Simulation summary

ordered LaIn0.5Ga1.5Al2 in Amm2, no. 38, +1.6% uniaxial strain along [001] by GGA-PBEsol -> lowest optical phonon at the zone centre (negative if imaginary) 69.30 cm⁻¹
Cs2MgH4 in I4/mmm, no. 139 by DFT-LDA -> lowest optical phonon at the zone centre (negative if imaginary) 64.88 cm⁻¹, mean electronic relative permittivity 4.084, long-wavelength refractive index (mean over directions) 2.021, birefringence (extraordinary less ordinary index) -0.065
ordered Sc0.4Ga0.2Al0.4N in R3m, no. 160, on the lattice of Sc2InAl2N5 by GGA-PBEsol -> lowest optical phonon at the zone centre (negative if imaginary) 87.35 cm⁻¹, mean electronic relative permittivity 8.550, long-wavelength refractive index (mean over directions) 2.924
LiFeBr4 in I-4 by r2SCAN meta-GGA -> lowest optical phonon at the zone centre (negative if imaginary) 39.23 cm⁻¹
PbGe4S2Se3 in R3m, no. 160 by PET-OMat-S (machine-learned potential) -> lowest optical phonon at the zone centre (negative if imaginary) 31.76 cm⁻¹
BeCdZn2Te4 in R3m, no. 160 by GGA-PBEsol -> lowest optical phonon at the zone centre (negative if imaginary) 27.76 cm⁻¹
CsNaZrF6 in P312 by PET-MAD-S 1.6 (machine-learned potential) -> lowest optical phonon at the zone centre (negative if imaginary) 52.59 cm⁻¹
NiCuSn4 in P4/mmm, no. 123, +2.4% shear strain between [110] and [001] by GGA-PBEsol -> lowest optical phonon at the zone centre (negative if imaginary) 60.66 cm⁻¹
LiLa2AuO2Te2 in P-4m2, no. 115 by GGA-PBEsol -> lowest optical phonon at the zone centre (negative if imaginary) 39.54 cm⁻¹
Pb3Se4 in C2/m, no. 12, on the lattice of Sn3Se4 by r2SCAN meta-GGA -> lowest optical phonon at the zone centre (negative if imaginary) 39.96 cm⁻¹
ordered Zr0.5Ti0.5NiGe2 in P4mm, no. 99, at 10 GPa by HSE06 hybrid DFT -> lowest optical phonon at the zone centre (negative if imaginary) 107.2 cm⁻¹
In2CN2O2 in P6_3/mmc, no. 194 by GGA-PBEsol -> lowest optical phonon at the zone centre (negative if imaginary) 20.33 cm⁻¹, mean electronic relative permittivity 4.914, long-wavelength refractive index (mean over directions) 2.217, birefringence (extraordinary less ordinary index) 0.468